First-principles data

formula	space group	theory	heat of formation [eV/atom]
LiNdO$_2$	P2$_1$/c, no. 14	r2SCAN	-3.0